First-principles data

According to DFT (PBEsol), Ca2P2O7 [C2/m] has a m_e* of 0.51 m0. According to DFT (r2SCAN), rhombohedral Sc3In3GaN7 (scandium indium gallium nitride) [No. 160] ((0001)-plane biaxial strain: +1%, cell clamped out of plane) has an average distance from each atom to its closest neighbor of 2.264 angstrom, a shortest Ga–X distance (X in the first shell) of 2.203 angstrom and a maximum distance from Ga to its first-shell neighbors of 2.206 angstrom. At the HISS level, Cd3Zn2STe4 [Cm] (-2.4% biaxial strain in the (010) plane) shows a cell volume per atom of 29 Å³/atom. At the PET-OMAD-S (machine-learned potential) level, BaCaZn2Al2 [P-3m1] shows a G_VRH of 26.65 GPa, a modulus of elasticity (Hill average) of 65.96 GPa, an elastic stiffness constant C11 of 95.69 GPa, an elastic stiffness constant C12 of 23.95 GPa, an elastic stiffness constant C13 of 20.68 GPa and an elastic stiffness constant C33 of 63.07 GPa. According to DFT (r2SCAN), tetragonal RbAlSe2 (rubidium aluminum selenide) [No. 140] has a lowest zone-centre optic mode frequency (negative when imaginary) of 54.52 1/cm, a mean κ_lat (T = 300 K) of 2.725 W/mK, an in-plane (⊥ c) lattice thermal conductivity at 300 K of 1.117 W/mK, a phonon thermal conductivity along the c-axis at 300 K of 5.942 W/mK and a directionally averaged lattice thermal conductivity at 300 K without isotope scattering of 2.763 W/mK. According to MACE-MPA-0 (machine-learned potential), orthorhombic Sr3PdAs4 (strontium palladium arsenide) [No. 71] (biaxially strained by +1.2% in the (001) plane) has an energy relative to the unstrained structure of 1.707 meV/atom and an avg. in-plane stress (+ = tension) of 0.819 GPa. According to HSE06+D3, monoclinic ordered Zr0.5Ti0.5S3 [No. 6] has a cell volume per atom of 20 Å³/atom. At the MACE-MPA-0+D3(BJ) (machine-learned potential) level, monoclinic CaC2N2Se2 [No. 15] shows an ω_max(Γ) of the simulation cell of 2041 1/cm. According to hybrid DFT (HSE06), tetragonal CuZn2GaTe4 (copper zinc gallium telluride) [No. 121] (biaxially strained by -0.8% in the (100) plane) has a c lattice constant of 12.06 angstrom, a density of 5.716 g/cc, an average distance from each atom to its closest neighbor of 2.616 angstrom, a shortest Ga–X distance (X in the first shell) of 2.636 angstrom, a maximum distance from Ga to its first-shell neighbors of 2.636 angstrom and an ε_⊥ (normal to the (100) plane) of 0.843 %. According to DFT (PBEsol), monoclinic LaAlTe2 (lanthanum aluminum telluride) [No. 6] (under uniaxial strain of -3.6% in the [001] direction) has a lowest zone-centre optic mode frequency (negative when imaginary) of 76.13 1/cm. At the MACE-MPA-0 (machine-learned potential) level, trigonal Ta4NbTiC3 (tantalum niobium titanium carbide) [No. 156] shows a cell volume per atom of 14 Å³/atom. According to hybrid DFT (HSE06), Sr2AgP [R-3m] has a calculated lowest direct band-gap energy E_dir of 1.148 eV and a directionally averaged hole effective mass (harmonic mean) of 1.369 m0. At the r2SCAN+rVV10 level, rhombohedral CoPt2NiSi2 (cobalt platinum nickel silicide) [No. 160] (biaxially strained by +1.5% in the (0001) plane) shows a cell volume per atom of 14 Å³/atom. At the r2SCAN+D3(BJ) level, Al5P4Sb [Cm] shows a formation energy of -0.6 eV per atom. According to hybrid DFT (HSE06), Hf2CdC [R-3m] has a cell volume per atom of 18 Å³/atom. According to PET-MAD-S 1.6 (machine-learned potential), hexagonal ordered Ti2Ga0.5In0.5 [No. 187] (remark: without LO-TO splitting) has a highest optical phonon frequency at Γ of 280 1/cm. At the HSE06+D3(BJ) level, monoclinic Nb3SeTe8 [No. 12] shows a formation energy of -0.3 eV per atom. According to PET-OMat-S (machine-learned potential), Hf4C2SbTe [P-6m2] has a bulk modulus K of 143 GPa. At the DFT (r2SCAN) level, monoclinic SrZnGa2O5 (strontium zinc gallium oxide) [No. 5] shows a static ε_r of 15. At the DFT (r2SCAN) level, MgCd3Se4 [R3m] (remark: without LO-TO splitting) shows a highest optical phonon frequency at Γ of 297 1/cm. At the DFT (r2SCAN) level, VGeO4 [I-4] (-1% uniaxial strain along [001]) shows a lowest zone-centre optic mode frequency (negative when imaginary) of 134.2 1/cm. According to PBEsol+DMFT, Ta5Cr [P4/mmm] has a maximum long-time d-shell magnetic moment in the paramagnetic phase of 0.486 μB, a max. instantaneous d moment of 1.967 μB and a quasiparticle mass enhancement 1/Z of 1.132. At the DFT (r2SCAN) level, tetragonal Ni4AuGa3 intermetallic [No. 123] shows a density of states within about 0.2 eV of the Fermi energy of 0.550 states/eV per atom. According to B3PW91, monoclinic SnPb3S2Se2 [No. 8] (remark: doubtful: the cells may differ in a second way, such as a distortion that only some of them made, so their differences needn't come from the stated change) has a calculated bandgap of 1.1 eV.